Computed values

Ir8Ag (I4/mmm)
functional: SevenNet-l3i5 (machine-learned potential)
C44: 127.1 GPa
νH: 0.357
speed of sound (longitudinal, polycrystalline): 4.512 km s⁻¹
speed of sound (shear waves, polycrystal): 2.125 km s⁻¹
Debye temperature ΘD from the average sound velocity: 290.4 K

Ru2Ir2Co (R3m)
functional: MACE-MPA-0 (machine-learned potential)
C44: 147.3 GPa
νH: 0.258
speed of sound (longitudinal, polycrystalline): 5.923 km s⁻¹
speed of sound (shear waves, polycrystal): 3.384 km s⁻¹
Debye temperature ΘD from the average sound velocity: 468.1 K

AlB2-type NbB2 (P6/mmm)
functional: MACE-MPA-0 (machine-learned potential)
C44: 250.5 GPa
νH: 0.207
speed of sound (longitudinal, polycrystalline): 8.941 km s⁻¹
speed of sound (shear waves, polycrystal): 5.437 km s⁻¹
Debye temperature ΘD from the average sound velocity: 843.1 K
observed: Debye temperature = 617 K (calorimetric, low-temperature heat capacity)

BaRu2SiP (I4mm)
functional: PET-OMat-S (machine-learned potential)
C44: 39.47 GPa
νH: 0.233
speed of sound (longitudinal, polycrystalline): 4.660 km s⁻¹
speed of sound (shear waves, polycrystal): 2.750 km s⁻¹
Debye temperature ΘD from the average sound velocity: 330.8 K

PtNi7 (P-6m2, No. 187)
functional: EAM (force field)
C44: 58.99 GPa
νH: 0.327
speed of sound (longitudinal, polycrystalline): 5.005 km s⁻¹
speed of sound (shear waves, polycrystal): 2.536 km s⁻¹
Debye temperature ΘD from the average sound velocity: 379.2 K

ordered Co3NiSi0.5Ge1.5 (P3m1, No. 156)
functional: PET-OMat-S (machine-learned potential)
C44: 39.79 GPa
νH: 0.404
speed of sound (longitudinal, polycrystalline): 5.270 km s⁻¹
speed of sound (shear waves, polycrystal): 2.112 km s⁻¹
Debye temperature ΘD from the average sound velocity: 316.3 K

RbBrF2 (R-3m)
functional: r2SCAN
C44: -1.42 GPa

Co2ZrSi2 (I4/mmm, No. 139)
functional: PET-OMat-S (machine-learned potential)
C44: 103.3 GPa
νH: 0.261
speed of sound (longitudinal, polycrystalline): 6.862 km s⁻¹
speed of sound (shear waves, polycrystal): 3.900 km s⁻¹
Debye temperature ΘD from the average sound velocity: 541.3 K

TiIr4In3 (I4/mmm)
functional: MACE-MPA-0 (machine-learned potential)
C44: 78.12 GPa
νH: 0.339
speed of sound (longitudinal, polycrystalline): 4.503 km s⁻¹
speed of sound (shear waves, polycrystal): 2.221 km s⁻¹
Debye temperature ΘD from the average sound velocity: 291.2 K

Zr4AuC2As (P-6m2)
functional: PET-OMat-S (machine-learned potential)
C44: 67.00 GPa
νH: 0.303
speed of sound (longitudinal, polycrystalline): 5.387 km s⁻¹
speed of sound (shear waves, polycrystal): 2.864 km s⁻¹
Debye temperature ΘD from the average sound velocity: 371.8 K

Au7Ag2 (P-31m, No. 162)
functional: EAM (force field)
C44: 26.50 GPa
νH: 0.406
speed of sound (longitudinal, polycrystalline): 3.336 km s⁻¹
speed of sound (shear waves, polycrystal): 1.327 km s⁻¹
Debye temperature ΘD from the average sound velocity: 174.5 K

CrNiGe (P63/mmc, No. 194)
functional: PET-OMat-S (machine-learned potential)
remark: not the ground state
C44: 64.50 GPa
νH: 0.248
speed of sound (longitudinal, polycrystalline): 5.093 km s⁻¹
speed of sound (shear waves, polycrystal): 2.950 km s⁻¹
Debye temperature ΘD from the average sound velocity: 417.0 K

Ba6MgLi (I4/mmm, No. 139)
functional: PET-OMat-S (machine-learned potential)
C44: 8.57 GPa
νH: 0.225
speed of sound (longitudinal, polycrystalline): 2.297 km s⁻¹
speed of sound (shear waves, polycrystal): 1.368 km s⁻¹
Debye temperature ΘD from the average sound velocity: 119.8 K

PdAuBi2 (P-3m1, No. 164), at 2 GPa
functional: SevenNet-l3i5 (machine-learned potential)
C44: 16.50 GPa
νH: 0.434
speed of sound (longitudinal, polycrystalline): 2.814 km s⁻¹
speed of sound (shear waves, polycrystal): 0.962 km s⁻¹
Debye temperature ΘD from the average sound velocity: 112.4 K

ordered MnSe0.5Te0.5 (P3m1, No. 156), at the lattice parameters of Cd2SeTe
functional: HISS
C44: 14.02 GPa
highest spin moment of any atom: 4.744 μB
νH: 0.307
speed of sound (longitudinal, polycrystalline): 3.700 km s⁻¹
speed of sound (shear waves, polycrystal): 1.951 km s⁻¹
Debye temperature ΘD from the average sound velocity: 205.4 K

Nb2Pt (P4/nmm)
functional: SevenNet-l3i5 (machine-learned potential)
C44: 35.32 GPa
νH: 0.406
speed of sound (longitudinal, polycrystalline): 4.390 km s⁻¹
speed of sound (shear waves, polycrystal): 1.744 km s⁻¹
Debye temperature ΘD from the average sound velocity: 226.1 K

Pt3AuSn8 (R-3, No. 148)
functional: PET-MAD-S 1.6 (machine-learned potential)
C44: 7.69 GPa
νH: 0.449
speed of sound (longitudinal, polycrystalline): 3.181 km s⁻¹
speed of sound (shear waves, polycrystal): 0.970 km s⁻¹
Debye temperature ΘD from the average sound velocity: 114.5 K

TiSeO (P31), on the lattice of GeSeO
functional: r2SCAN
C44: -4.70 GPa

Rb2Al2PbSn (P4mm, No. 99)
functional: MACE-MPA-0 (machine-learned potential)
C44: 9.24 GPa
νH: 0.252
speed of sound (longitudinal, polycrystalline): 2.588 km s⁻¹
speed of sound (shear waves, polycrystal): 1.490 km s⁻¹
Debye temperature ΘD from the average sound velocity: 152.4 K

Sr2TeBr2 (R-3m)
functional: MACE-MPA-0+D3(BJ) (machine-learned potential)
C44: 5.05 GPa
νH: 0.285

ScAsS (P4/nmm)
functional: PET-OMat-S (machine-learned potential)
C44: 37.29 GPa
νH: 0.255
speed of sound (longitudinal, polycrystalline): 5.893 km s⁻¹
speed of sound (shear waves, polycrystal): 3.379 km s⁻¹
Debye temperature ΘD from the average sound velocity: 423.6 K

Fe2In (P-3m1, No. 164)
functional: PET-OMat-S (machine-learned potential)
C44: 49.82 GPa
νH: 0.314
speed of sound (longitudinal, polycrystalline): 4.665 km s⁻¹
speed of sound (shear waves, polycrystal): 2.431 km s⁻¹
Debye temperature ΘD from the average sound velocity: 329.9 K

Ni9SbSn2 (P4/mmm, No. 123)
functional: MACE-MPA-0 (machine-learned potential)
C44: 94.97 GPa
νH: 0.299
speed of sound (longitudinal, polycrystalline): 5.362 km s⁻¹
speed of sound (shear waves, polycrystal): 2.872 km s⁻¹
Debye temperature ΘD from the average sound velocity: 407.2 K

RhCoHgAl (F-43m, No. 216), at the lattice parameters of RhCoZnAl
functional: PBEsol
C44: 113.7 GPa
highest spin moment of any atom: 0.000 μB
νH: 0.406
speed of sound (longitudinal, polycrystalline): 5.865 km s⁻¹
speed of sound (shear waves, polycrystal): 2.336 km s⁻¹
Debye temperature ΘD from the average sound velocity: 341.4 K

AuAlS2 (P42/m, No. 84)
functional: PET-OMat-S (machine-learned potential)
C44: 6.64 GPa
νH: 0.150
speed of sound (longitudinal, polycrystalline): 1.964 km s⁻¹
speed of sound (shear waves, polycrystal): 1.260 km s⁻¹
Debye temperature ΘD from the average sound velocity: 133.6 K

Sc2RuPt (Fm-3m, No. 225)
functional: r2SCAN
C44: 70.34 GPa
νH: 0.321
speed of sound (longitudinal, polycrystalline): 5.074 km s⁻¹
speed of sound (shear waves, polycrystal): 2.605 km s⁻¹
Debye temperature ΘD from the average sound velocity: 338.6 K

Y2Ga2Si2N (I4/mmm)
functional: PET-MAD-S 1.6 (machine-learned potential)
C44: 37.26 GPa
νH: 0.235
speed of sound (longitudinal, polycrystalline): 5.524 km s⁻¹
speed of sound (shear waves, polycrystal): 3.250 km s⁻¹
Debye temperature ΘD from the average sound velocity: 408.4 K

LaCoSn (P4/nmm)
functional: MACE-MPA-0 (machine-learned potential)
C44: 14.79 GPa
νH: 0.303

LiTaRhTl (F-43m, No. 216)
functional: BLYP
C44: 56.61 GPa
νH: 0.352
speed of sound (longitudinal, polycrystalline): 3.828 km s⁻¹
speed of sound (shear waves, polycrystal): 1.828 km s⁻¹
Debye temperature ΘD from the average sound velocity: 237.8 K

Hf3Zr2WN6 (P3m1, No. 156)
functional: PET-OMAD-S (machine-learned potential)
C44: 135.2 GPa
νH: 0.267
speed of sound (longitudinal, polycrystalline): 6.054 km s⁻¹
speed of sound (shear waves, polycrystal): 3.412 km s⁻¹
Debye temperature ΘD from the average sound velocity: 505.0 K

LiYO2 (P4/nmm, No. 129)
functional: PET-OMat-S (machine-learned potential)
C44: 5.53 GPa
νH: 0.375

CdHgSeTe (P4/nmm)
functional: PET-MAD-S 1.6 (machine-learned potential)
C44: 17.95 GPa
νH: 0.303
speed of sound (longitudinal, polycrystalline): 3.141 km s⁻¹
speed of sound (shear waves, polycrystal): 1.669 km s⁻¹
Debye temperature ΘD from the average sound velocity: 187.1 K